DFT (PBEsol) run on In₂CTe (R3m) (remark: doubtful: it includes the strain energy of another functional's geometry) finished: formation energy per atom = 0.5 eV atom⁻¹
r2SCAN meta-GGA run on PbBr₂, isolated sheet finished: EA = 4.2 eV
PET-OMat-S (machine-learned potential) run on Ti₂Hf₂CN₃ (R3̄m) finished: incompressibility = 247 GPa
DFT (PBE) run on Sc3AlN4 (C2/m), (010) surface, 6.2 Å film finished: average nearest-neighbor distance ⟨dNN⟩ = 1.985 angstrom, vertical distance between the film's topmost and bottommost nuclei = 4.685 angstrom, shortest nearest-neighbor distance = 1.875 angstrom
DFT-LDA run on WTl₂Cl₆ (1 1 1) (Fm3̄m), 17.4 Å thin film (remark: doubtful: it includes the strain energy of another functional's geometry) finished: surface energy = 0.1 J m-2
r2SCAN meta-GGA run on ZrHfSr₂O₆ (I4/m) finished: calculated E_gap = 4.4 eV
PBE+U run on MoCrO₆ (Pm) (remark: doubtful) finished: reciprocal of the direction-averaged inverse hole effective mass = 2.226 m₀
rev-vdW-DF2 run on ClF₃ (Cmc2₁) finished: lattice parameter a = 5.264 angstrom, b = 7.195 angstrom, length of lattice vector c = 6.180 angstrom, crystallographic density Dx = 2.623 g/cm³, average nearest-neighbor distance ⟨dNN⟩ = 1.714 angstrom, average distance between Cl and its 2 nearest neighbours = 1.682 angstrom; vs experimental value: ClF3 (solid, Pnma): density = 2.53 g/cm³ (153 K)
DFT (PBE) run on NbVC₂ (101̄0) (R3̄m), 5.3 Å thin film finished: average nearest-neighbor distance ⟨dNN⟩ = 1.973 angstrom, vertical distance between the film's topmost and bottommost nuclei = 4.247 angstrom, shortest nearest-neighbor distance = 1.900 angstrom
DFT (PBEsol) run on ZrTiNTe₂, Hf_Zr in a sheet, 1/7 substitution (remark: doubtful) finished: work function = 4.4 eV
PET-OMAD-S (machine-learned potential) run on Cu2O (Pn-3m), (111) surface, 12.5 Å film finished: surface energy = 0.9 J m-2
vdW-DF-cx run on ScHO₂ (Cmc2₁), isolated sheet, layer count 2 (remark: doubtful) finished: average electron effective mass = 1.37 m₀
DFT (PBE) run on Ti₂CN (101̄0) (R3̄m), 5.2 Å thin film finished: near-Fermi-level density of states (DOS, window half-width ≈ 0.2 eV) = 0.635 states/eV per atom
DFT (PBEsol) run on LaYO3 (C2/m) finished: volume per atom = 15 Å^3/atom
DFT (PBEsol) run on PbSnBa₄O₈ (P2/m) (remark: doubtful: it includes the strain energy of another functional's geometry) finished: formation energy per atom = -2.1 eV atom⁻¹
DFT (PBEsol) run on MgTe (I4/mmm), Sb substituting for Mg, under +1.5% of biaxial strain in the (001) plane, 12.5% Sb finished: lattice parameter a = 4.239 angstrom, length of lattice vector c = 5.956 angstrom, average bond length at the dopant site (6 nearest neighbors) = 3.037 angstrom, atomic volume change ΔΩ/Ω0 = 1.602 %
DFT (PBEsol) run on Bi₂Sb₂SeTe₅, Sn_Sb in a sheet, 1/4 substitution (remark: doubtful) finished: work function = 5.0 eV
r2SCAN meta-GGA run on VZr2NbO8 (I-4) finished: volume per atom = 11 Å^3/atom
DFT (PBEsol) run on Cu2InGaO4 (P-3m1), (11-20) surface, 4.7 Å film finished: average nearest-neighbor distance ⟨dNN⟩ = 1.863 angstrom, vertical distance between the film's topmost and bottommost nuclei = 3.296 angstrom, shortest nearest-neighbor distance = 1.798 angstrom
DFT (PBEsol) run on NiHf, (001) slab, thickness of about 8 Å, with substitution of the outermost Hf by Zr finished: calculated E_gap = 0.0 eV
DFT (PBE) run on Fe5Rh4Co (P4/m), Pt substituting for Fe (8-fold site), 10% Pt finished: total spin moment per cell = 39.05 Bohr magnetons, largest single-site spin moment (m_max) = 3.165 Bohr magnetons
HSE06 hybrid DFT run on GeSi3 (P3m1), (11-20) surface, 5.8 Å film, hydrogen-capped finished: calculated E_gap = 2.9 eV
BLYP run on Ga2ScAlO6 (P1) (remark: doubtful: it includes the strain energy of another functional's geometry) finished: formation energy per atom = -2.5 eV atom⁻¹
r2SCAN meta-GGA run on AlRu₂Ta (1 1 0) (P4/mmm), 4.4 Å thin film finished: work function = 4.7 eV